| compound | space group | functional | result |
|---|---|---|---|
| Cs2Te2S | P2_1 | HSE06 | theoretical energy gap 1.55 eV |
| ordered Ba0.5Ca0.5TeS3 | R3 | r2SCAN+rVV10 | volume per atom 28.6 Å3/atom |